Computed values

K3Co2F9 (P63/mmc) / PBE+U / volume 15.4 Å³/atom
Cd2SeTe (R-3m) / PBEsol / density of states within about 0.2 eV of the Fermi level 0.308 states/eV per atom / mean Fermi velocity 4.892 10⁵ m/s
Ti3CuAl2 (P2/m) / PBE / density of states within about 0.2 eV of the Fermi level 1.018 states/eV per atom / spin polarisation near the Fermi level -8.83 % / largest spin moment on one atom 0.322 μB
indium monoantimonide (InSb) / SevenNet-0 (machine-learned potential) / energy of formation -0.12 eV/atom; vs experiment: formation enthalpy -0.161 eV/atom (298 K)
half-Heusler TaFeSb, +1.5% axial strain in the [110] direction / LDA (remark: doubtful) / mean electron mass 0.34 m_e
Si2VMo2N5 (R3m), +1.5% uniaxial strain along [0001], other dimensions held / r2SCAN / density of states within about 0.2 eV of the Fermi level 0.389 states/eV per atom
La2Mn2N3Cl3 (P-6m2) / PET-OMat-S (machine-learned potential) / volume 19.8 Å³/atom
GeSn4C5 (R3m) / PET-OMAD-S (machine-learned potential) (remark: without LO-TO splitting) / top optical phonon 1217 cm-1
PrBC (I4mm) / PBEsol / density of states within about 0.2 eV of the Fermi level 2.520 states/eV per atom / mean Fermi velocity 0.795 10⁵ m/s / spin polarisation near the Fermi level 86.82 % / largest spin moment on one atom 1.572 μB
InAl3AsSb3 (Cm) / PET-OMat-S (machine-learned potential) / energy of formation -0.18 eV/atom
tetragonal rutile tin(IV) oxide / PBE (remark: doubtful: it includes the strain energy of another functional's geometry) / energy relative to the C2221 structure -350.5 meV/atom
L12-ordered Fe3Pt, under 6 GPa / RPBE / density of states within about 0.2 eV of the Fermi level 1.057 states/eV per atom / spin polarisation near the Fermi level -68.51 % / largest spin moment on one atom 2.724 μB; vs experiment: Fe3Pt (ordered fcc, Pm-3m) at ambient pressure: ordered moment 2.7 μB (for Fe)
Ge3Hf3N8 (P-6) / PBE / density 6.870 g/cm³ / mean distance to the nearest neighbour 1.919 Å / lattice constant a 8.581 Å / lattice constant c 3.280 Å / mean distance from the Hf site to its 4 nearest neighbours 2.034 Å
La2FeGaO6 (R-3) / r2SCAN / largest spin moment on one atom 4.098 μB
PbZn2PAs (P4mm) / HSE06 / theoretical band gap 0.38 eV
Ge2Si3C5 (P3m1), biaxial ε_∥ = +1.5%, (0001) plane / PBEsol / energy relative to the unstrained cell 8.002 meV/atom / mean in-plane stress, positive in tension 7.685 GPa
wurtzite aluminium antimonide, biaxial ε_∥ = +1.5%, (0001) plane / CHGNet 0.3.0+D3(BJ) (machine-learned potential) / energy relative to the unstrained cell 2.326 meV/atom / mean in-plane stress, positive in tension 0.896 GPa
TiTaO4 (Cmmm) / MS2 / net moment 0.12 μB/atom
LaBiAl2O6 (I-42m), +0.75% axial strain in the [100] direction / r2SCAN / lattice constant c 7.594 Å / density 7.625 g/cm³ / mean distance to the nearest neighbour 2.020 Å / shortest distance from La to its first shell of neighbours 2.513 Å / longest distance from La to its first shell of neighbours 2.862 Å / mean transverse strain -0.172 %
ScInN2 (P4/mmm) / PBE / lowest optical phonon at the zone centre (negative if imaginary) 145.3 cm⁻¹
Cd2STe (P3m1) / PBEsol (remark: doubtful) / elastic constant C44 11.49 GPa / Poisson's ratio (Hill average) 0.376 / longitudinal speed of sound in a polycrystal 3.475 km/s / transverse speed of sound in a polycrystal 1.547 km/s / elastic Debye temperature 168.6 K
cubic caesium lead bromide / LAK / theoretical smallest direct gap 2.400 eV
NiAuMg2 (P4/mmm), +1% biaxial strain in (110), no Poisson relaxation / PBE / theoretical band gap 0.00 eV
Zr2WMoN4 (Cm), -0.5% biaxial strain in the (001) plane / r2SCAN / lattice constant a 12.64 Å / lattice constant b 2.976 Å / lattice constant c 5.123 Å / density 9.714 g/cm³ / mean distance to the nearest neighbour 2.200 Å / shortest distance from Zr to its first shell of neighbours 2.237 Å